Calculated properties

Q: What does HSE06 give for Ca on Hf's site next to S on O's site in monoclinic HfO2 (P21/c) (charge -1, spin 1/2, on the O site with 3 Hf at a mean 2.08 Å, about C1 symmetry, nucleus: O with 2 Hf at 1.97 to 2.03 Å and 1 Ca at 2.22 Å, 3.11 Å from the atom with the most spin) (remark: this charge is never the stable one)?
A: The a_iso(¹⁷O) is -5.74 MHz, the anisotropic ¹⁷O hyperfine coupling constant b (A∥ = a + 2b) is -2.71 MHz, the ¹⁷O quadrupole coupling constant is -1.14 MHz, the asymmetry of the EFG tensor is 0.70, the Voronoi atomic spin population ρ is 0.018 electrons and the s contribution to the site's PAW-sphere spin magnetisation is 0.001 electrons.

Task: estimate the PBEsol on rescaled r2SCAN geometries result for interstitial Cl in ZrB2 (P6/mmm) (most stable site, Cl next to 2 B, Cl taken from Cl2 gas) (remark: not checked against measurements).
Answer: energy of solution ΔE_sol (ZPE not included) 10.75 eV and ΔE_sol (with r2SCAN ZPE correction) 10.82 eV

Task: estimate the PBEsol result for polar orthorhombic (Pca21) ZrO2 with uncompensated vacancies on 3.12% of the O sites ((111) film at +2% biaxial strain, Zr32O62 cell, uniform polarization reversal through the tetragonal structure) (remark: not checked against measurements).
Answer: energy barrier to polarisation reversal, ΔE_b 36.3 meV per formula unit, energy of the switched state referenced to the as-built state, dopants staying on the same sites 2.5 meV per formula unit and spontaneous polarization P_s (half the switched charge along c) 51.0 μC/cm2

Q: What does HISS give for a tantalum-on-gallium substitution (TaGa) in 3C-gallium(III) phosphide (net spin 2 μB at charge 0 and 1 μB at charge -1) (remark: the spin is unsure; one charge would lose its carrier to a band; this method missed its lab check)?
A: The acceptor ionization energy (0/-) is 2.54 eV and the (0/-) thermodynamic transition level below the conduction band edge is 0.00 eV.

Task: estimate the ωB97X-D3(BJ) result for the product-side complex on the gas-phase silylation pathway from In(CH3)3 + Si2Cl6 to In(SiCl3)(CH3)2 + SiCl3CH3 (singlet).
Answer: entropy with respect to the infinitely separated reactants (298 K, 1 bar) -171.9 J/(mol K), r_In–Cl (extra reactant–reactant bond) 2.87 Å, MBO(In–Cl) for the additional bond between reactants 1 and 2 0.21 and net charge of the first reactant fragment from Hirshfeld population analysis 0.04 e

Q: What does DD-PBE0 on HSE06 geometries give for a magnesium-on-boron substitution (MgB) in c-boron nitride (charge 0, spin 1/2, about C3v symmetry, nucleus: N with 3 B at 1.53 Å and 1 Mg at 1.87 Å, with the most spin)?
A: The isotropic hyperfine parameter A_iso of ¹⁴N is 20.0 MHz, the ¹⁴N anisotropic hyperfine constant b (A∥ = a + 2b) is 24.0 MHz, the e²Qq/h (¹⁴N) is 0.95 MHz and the Voronoi atomic spin population ρ is 0.420 electrons.

Q: What does LAK ΔSCF on r2SCAN geometries give for a Zn atom (neighbours O at 1.98 and 2.10 Å; H at 1.56 Å; nearest metal Zn at 2.71 Å; 1.56 Å from the defect) at an O vacancy with one H 2.6 Å away (charge -1; as H on metal; the missing O was bonded to 4 Zn; the metals nearest to the vacant site are Zn at 1.5 Å, Zn at 1.6 Å, Zn at 1.8 Å, Zn at 2.1 Å and Zn at 3.5 Å) in amorphous Ga-Zn oxide (Ga:Zn = 1:2) (remark: not checked against measurements; a learned potential made the glass; metals trap two of the electrons, and in HSE06 such forms are almost never as stable as charge +1; without the cell's charged background, about 0.2 eV higher per unit of positive charge)?
A: The Zn 2p XPS binding energy shift vs. the mean over Zn atoms in the defect-free film is 0.03 eV.

Q: What does HSE06 (relaxed in HSE06) + transition-state theory with r2SCAN prefactors give for interstitial O in amorphous In-Ga-Zn-O with an In:Ga:Zn atomic ratio of 1:3:6 (mean over sites) (remark: a learned potential made the glass; not checked against measurements; it may sooner change its charge at most sites; a lower hop is often missed)?
A: The log₁₀ of the minimum-barrier O–O bond-hopping rate to another pair of O (per s), charge 0, at 100 °C is -6.2, the log₁₀ of the minimum-barrier O–O bond-hopping rate to another pair of O (per s), charge 0, at 250 °C is -0.7 and the log₁₀ of the minimum-barrier O–O bond-hopping rate to another pair of O (per s), charge 0, at 400 °C is 2.3.

Q: What does r2SCAN+rVV10 give for a shorted capacitor of monoclinic (P21/c) ZrO2 (001) between Ta-ended TaN(111) electrodes (8 cation planes thick, clamped to the polar phase's lattice, twofold axis a along the polar phase's long axis, rock-salt TaN strained to fit the film, abrupt single-domain model) (remark: not checked against measurements; an electrode reconstructed in the reference capacitor)?
A: The total energy of the capacitor minus that of its polar-film counterpart is -22 meV per formula unit and the share of the energy relative to the polar capacitor due to the two interfaces and the electric field is 0.08 J/m^2.

Q: What does transition-state theory on rev-vdW-DF2//r2SCAN+rVV10 give for the reaction O2 → O* + O* (dissociative adsorption) on pristine Ir(111) surface (1.02 nm² cell) (remark: r2SCAN+rVV10 missed its lab check on barriers)?
A: The log10 k_ads→TS (k in s⁻¹) at 100 °C is 11.9.

Q: What does r2SCAN on r2SCAN+rVV10 geometries give for the reaction Ge-O + NH3 → Ge-NH2 + H-O of one molecule with one Ge-O bond in non-crystalline GeO2 (at one 1.76 Å bond picked for a low product, with the attacked Ge bonded to 4 O, and the leaving O to 2 Ge at an angle of 142° to the bond) (remark: not checked against measurements; a learned potential made the glass)?
A: The E(pre-reaction complex) − E(empty glass) − E(free molecule) is -0.45 eV.

Task: estimate the PBEsol on rescaled r2SCAN geometries result for a substrate-free layer, 0.66 nm thick, parallel to the (112) plane of niobium phosphide (NbP) (#109) (6 atomic layers, unlike faces with the top one Nb-terminated, with 3.4 N atoms/nm² adsorbed in an ordered layer on the top face, 300 K, current along [11-1]) (remark: not checked against measurements; functionals differ widely on its moments; very sensitive to the Fermi level).
Answer: width-normalised ballistic conductance for a chemical potential shift of -0.2 eV 1.86 G₀/nm, width-normalised ballistic conductance for a chemical potential shift of -0.1 eV 2.03 G₀/nm, width-normalised ballistic conductance for a chemical potential shift of +0.1 eV 2.34 G₀/nm and width-normalised ballistic conductance for a chemical potential shift of +0.2 eV 3.22 G₀/nm

Task: estimate the r2SCAN + a Boltzmann size-effect model result for the lanthanum copper silicide LaCu2Si2 (#139) ((111) top surface, current in that plane and perpendicular to [1-10], single crystal with fully diffuse surfaces) (remark: not checked against measurements; its bulk resistivity comes from a calculation that missed its lab check).
Answer: square-wire resistivity at 295 K and 5 nm linewidth 37.4 μΩ·cm, square-wire resistivity at 295 K and 10 nm linewidth 24.9 μΩ·cm and square-wire resistivity at 295 K and 20 nm linewidth 18.4 μΩ·cm

Task: estimate the LAK on r2SCAN geometries result for an O atom (bonded to 1 In and 2 Ga at 1.82 to 2.17 Å) in amorphous 2:3:1 indium-gallium-zinc oxide (defect-free, quenched sample 6) (remark: such values missed their lab check; a learned potential made the glass).
Answer: C_Q(¹⁷O) 4.71 MHz

Task: estimate the r²SCAN result for the gallium vacancy neighboring a boron-on-gallium substitution (VGa–BGa) in zinc-blende gallium(III) arsenide (charge -1, Cs symmetry, local vibrational mode: the highest of 3, mainly a stretch of As-B).
Answer: proportion of the vibrational mode's kinetic energy localised on the boron of the defect 0.94, squared amplitude of the normalised mass-weighted eigenvector on one As atom at a distance of 2.14 Å from the defect B 0.04 and angle of the mode eigenvector to a ⟨111⟩ axis at the defect's boron atom 14 °

Task: estimate the RPBE on r2SCAN geometries result for dissolved Ge in NbN (P-6m2) (rich limits set by the pure elements or spontaneous vacancies, ignoring other compounds) (remark: not checked against measurements).
Answer: equilibrium E_a for interstitial diffusion from the ground-state site, Nb-rich 7.70 eV and equilibrium E_a for interstitial diffusion from the ground-state site, N-rich 9.15 eV